DFT results

We ran HSE06 on a vacancy of Ge in diamond-cubic Ge [Fd-3m] (at the measured lattice, charge -1, spin 1/2, about Cs symmetry, nucleus: Ge with 3 Ge at 2.51 to 2.53 Å, 3.35 Å from the atom with the most spin) (remark: probably depends on the cell's size; sensitive to the k-mesh; rough, as it's sensitive to the k-mesh; the isotropic part lacks core polarization) and found that its principal HFCC A(⁷³Ge), smallest in magnitude is -21.0 MHz, its intermediate-magnitude principal value of the ⁷³Ge hyperfine tensor is -22.4 MHz and its principal component of A(⁷³Ge) with the largest absolute value is -23.1 MHz.